Relaxed structures from a DFT study of CH2NH2 adsorbed on Si/Ti-terminated Ti5Si3(0001)

They can include metastable forms and reference structures, such as a clean host or a free molecule. Learned potentials proposed many of the starting structures, and made any amorphous part.

A slab (CH4NSi36Ti54, net moment 3 μB), relaxed in rev-vdW-DF2 with the first 48 atoms held:
96
Lattice="12.894 0 0 -6.447 11.1665 0 0 0 22.5" pbc="T T F"
Si 6.447 0.807 6
Si 2.525 1.458 6
Si 10.369 1.458 6
Ti 0 1.858 6
Ti 4.838 2.793 6
Ti 8.056 2.793 6
Si 0 4.529 6
Si 3.922 5.18 6
Si 8.972 5.18 6
Ti 6.447 5.58 6
Ti -1.609 6.515 6
Ti 1.609 6.515 6
Si 6.447 8.251 6
Si -2.525 8.902 6
Si 2.525 8.902 6
Ti 0 9.303 6
Ti -4.838 10.237 6
Ti 4.838 10.237 6
Ti 4.298 0 7.276
Ti 8.596 0 7.276
Ti -2.149 3.722 7.276
Ti 2.149 3.722 7.276
Ti -4.298 7.444 7.276
Ti 4.298 7.444 7.276
Ti 1.609 0.929 8.552
Ti 11.285 0.929 8.552
Ti 6.447 1.864 8.552
Si 3.922 2.264 8.552
Si 8.972 2.264 8.552
Si 0 2.915 8.552
Ti 4.838 4.651 8.552
Ti 8.056 4.651 8.552
Ti 0 5.586 8.552
Si -2.525 5.987 8.552
Si 2.525 5.987 8.552
Si 6.447 6.637 8.552
Ti -1.609 8.373 8.552
Ti 1.609 8.373 8.552
Ti 6.447 9.308 8.552
Si -3.922 9.709 8.552
Si 3.922 9.709 8.552
Si 0 10.36 8.552
Ti 4.298 0 9.829
Ti 8.596 0 9.829
Ti -2.149 3.722 9.829
Ti 2.149 3.722 9.829
Ti -4.298 7.444 9.829
Ti 4.298 7.444 9.829
Ti -1.581 6.532 11.032
Ti 1.569 6.536 11.043
Ti -0.003 9.258 11.045
Si 6.448 0.758 11.119
Si 2.549 1.472 11.083
Si 10.345 1.474 11.087
Ti 0.001 1.828 11.088
Ti 4.864 2.808 11.083
Ti 8.032 2.808 11.079
Si -0.001 4.497 11.101
Si 3.879 5.206 11.12
Si 9.014 5.204 11.119
Ti 6.448 5.552 11.081
Si 6.449 8.223 11.086
Si -2.554 8.918 11.102
Si 2.555 8.919 11.127
Ti -4.864 10.254 11.086
Ti 4.869 10.256 11.088
Ti 4.258 0.004 12.537
Ti 8.639 -0.001 12.54
Ti -2.121 3.693 12.541
Ti 2.13 3.685 12.538
Ti -4.312 7.481 12.541
Ti 4.32 7.482 12.54
Ti 1.623 0.937 13.47
Ti 11.275 0.947 13.472
Ti 6.452 1.889 13.466
Ti 4.861 4.644 13.467
Ti 8.037 4.64 13.468
Ti 0.01 5.69 13.469
Ti -1.515 8.331 13.467
Ti 6.458 9.292 13.472
Si -2.547 5.974 13.553
Si 2.552 5.97 13.554
Ti 1.561 8.347 13.584
Si -0.001 10.392 13.556
Si 3.957 2.285 13.693
Si 8.948 2.284 13.685
Si 0.006 2.893 13.712
Si 6.452 6.607 13.689
Si -3.937 9.724 13.708
Si 3.966 9.735 13.706
C -0.046 7.419 15.076
H -0.087 6.376 15.505
H -0.965 7.91 15.505
N 1.14 8.102 15.666
H 1.743 7.48 16.208
H 0.902 8.936 16.208

A slab (CH4NSi36Ti54, net moment 1.5 μB), relaxed in rev-vdW-DF2 with the first 48 atoms held:
96
Lattice="12.894 0 0 -6.447 11.1665 0 0 0 22.5" pbc="T T F"
Si 6.447 0.807 6
Si 2.525 1.458 6
Si 10.369 1.458 6
Ti 0 1.858 6
Ti 4.838 2.793 6
Ti 8.056 2.793 6
Si 0 4.529 6
Si 3.922 5.18 6
Si 8.972 5.18 6
Ti 6.447 5.58 6
Ti -1.609 6.515 6
Ti 1.609 6.515 6
Si 6.447 8.251 6
Si -2.525 8.902 6
Si 2.525 8.902 6
Ti 0 9.303 6
Ti -4.838 10.237 6
Ti 4.838 10.237 6
Ti 4.298 0 7.276
Ti 8.596 0 7.276
Ti -2.149 3.722 7.276
Ti 2.149 3.722 7.276
Ti -4.298 7.444 7.276
Ti 4.298 7.444 7.276
Ti 1.609 0.929 8.552
Ti 11.285 0.929 8.552
Ti 6.447 1.864 8.552
Si 3.922 2.264 8.552
Si 8.972 2.264 8.552
Si 0 2.915 8.552
Ti 4.838 4.651 8.552
Ti 8.056 4.651 8.552
Ti 0 5.586 8.552
Si -2.525 5.987 8.552
Si 2.525 5.987 8.552
Si 6.447 6.637 8.552
Ti -1.609 8.373 8.552
Ti 1.609 8.373 8.552
Ti 6.447 9.308 8.552
Si -3.922 9.709 8.552
Si 3.922 9.709 8.552
Si 0 10.36 8.552
Ti 4.298 0 9.829
Ti 8.596 0 9.829
Ti -2.149 3.722 9.829
Ti 2.149 3.722 9.829
Ti -4.298 7.444 9.829
Ti 4.298 7.444 9.829
Si 6.442 0.774 11.088
Si 2.56 1.474 11.093
Si 10.326 1.476 11.131
Ti -0.002 1.815 11.086
Ti 4.865 2.812 11.085
Ti 8.018 2.814 11.081
Si -0.001 4.499 11.1
Si 3.902 5.2 11.077
Si 8.994 5.199 11.081
Ti 6.447 5.555 11.08
Ti -1.591 6.536 11.08
Ti 1.592 6.537 11.079
Si 6.448 8.219 11.079
Si -2.554 8.923 11.097
Si 2.562 8.927 11.101
Ti 0.002 9.266 11.095
Ti -4.854 10.248 11.061
Ti 4.871 10.256 11.064
Ti 4.303 0.011 12.546
Ti 8.57 0.008 12.542
Ti 2.185 3.753 12.523
Ti 10.714 3.752 12.54
Ti 4.307 7.442 12.536
Ti 8.59 7.447 12.537
Ti 1.507 0.904 13.426
Ti -0.001 5.673 13.416
Ti 6.445 9.333 13.427
Ti 6.428 1.852 13.467
Ti 4.82 4.659 13.459
Ti 8.072 4.67 13.46
Ti -1.64 8.397 13.481
Ti 1.628 8.395 13.481
Ti 11.3 0.961 13.59
Si 0.017 2.996 13.562
Si 3.948 9.739 13.63
Si 3.932 2.282 13.684
Si 8.924 2.29 13.663
Si -2.496 6.025 13.697
Si 2.494 6.023 13.695
Si 6.446 6.604 13.678
Si -3.958 9.742 13.661
Si -0.009 10.321 13.699
C 0.079 1.779 15.301
H 0.891 1.033 15.51
N 11.671 1.186 15.701
H 0.313 2.649 15.935
H 11.757 0.323 16.241
H 11.079 1.857 16.197
